DFT results

Compound	Space group	Method	Reflectivity for light of wavelength 450 nm [%]	Reflectivity for light of wavelength 550 nm [%]	Reflectivity for light of wavelength 633 nm [%]	Reflectivity for light of wavelength 650 nm [%]
ordered Ba0.25Ca0.75Al2	R3m, No. 160	r²SCAN	60	55	61	62
ZrSeCl	Pmmn, No. 59	r2SCAN+rVV10	21	18	39	39
Y8GeSe3S3	R-3m, No. 166	r²SCAN	27	34	41	45
WRu2Pt	P4/mmm, No. 123	r²SCAN	65	67	69	69
LaNiGe3	Cmmm	r²SCAN	43	52	54	54
Y2Sc2O	P4/mmm, No. 123	r²SCAN	47	49	45	47
La3Rh2Ir	C2/m, No. 12	r²SCAN	49	47	43	44
NbNiRh2	P4/mmm, No. 123	r²SCAN	64	65	65	65
PtTi3N2	P6_3/mmc, No. 194	r²SCAN	57	57	59	61
HfIrGe	P-62m, No. 189	r²SCAN	47	44	48	48
Y2IrPd3Ga4	P-4m2	r²SCAN	50	55	61	62
UNI	P4/nmm	r2SCAN+rVV10	23	17	23	22
Mg4IrCu	I422, No. 97	r²SCAN	53	61	62	62
LaSnSb2	C222_1, No. 20	r2SCAN+rVV10	53	56	54	54
Hf2NiRu	P4/mmm	r²SCAN	42	46	48	48
RhBi2	P-1	r2SCAN+rVV10	50	51	53	53